Simulation summary

crystal & space group & functional & states at the Fermi level [per eV per atom] \\
\hline
FeNb₄Se₈ & P6₃/mmc, #194 & DFT (r2SCAN) & 0.41 \\